According to PET-OMat-S (machine-learned potential), the (001) surface of SnC (space group Fm-3m) (9.5 Å film) has a surface energy γ of 0.7 J/m2.
According to PW91, Ta2CN(1 0 0) (space group Imm2) (4.5 Å thick film) has an electronic density of states near the Fermi level (within about 0.2 eV) of 0.718 states/eV per atom.